First-principles data

| Formula | System | Method | Remark | Result |
|---|---|---|---|---|
| reactant complex of the gas-phase oxygen transfer Rh(acac) + N2O → RhO(acac) + N2 | triplet; acac: acetylacetonate | ωB97M-V//ωB97X-D3(BJ) | not checked against measurements; a ground state's spin is unsure | enthalpy at 298 K with respect to the infinitely separated reactants -61.1 kJ/mol |
| isolated Re⁰–Bi⁰ atom pair | lowest electronic state found, interaction energy divided by the bare nuclear Coulomb repulsion | scalar-relativistic r²SCAN | not checked against measurements | interatomic screening function at 0.45 Å separation 0.0409; interatomic screening function at 0.5 Å separation 0.0315; interatomic screening function at 0.6 Å separation 0.0197; interatomic screening function at 0.7 Å separation 0.0128; interatomic screening function at 0.8 Å separation 0.00860; interatomic screening function at 0.9 Å separation 0.00588 |
| isolated Pt⁰–Pb⁰ atom pair | energies in the center-of-mass system, collision at zero impact parameter, lowest state found | scalar-relativistic Hartree-Fock | not checked against measurements; lacks spin-orbit coupling, which matters here | minimum interatomic separation R_min in a collision at 1 eV 2.131 angstrom; minimum interatomic separation R_min in a collision at 3 eV 2.016 angstrom; minimum interatomic separation R_min in a collision at 10 eV 1.822 angstrom; minimum interatomic separation R_min in a collision at 30 eV 1.599 angstrom; minimum interatomic separation R_min in a collision at 100 eV 1.320 angstrom |
| pristine Co(0001) | ordered monolayer of the thiol C8H18S (R-SH → RS* + ½ H2, R = octyl), 5.44 molecules per square nanometre, with 2 in the computational cell | rev-vdW-DF2 | this kind of calculation missed its lab check; such changes were mostly too negative | work function difference (coated minus uncoated) -1.73 eV |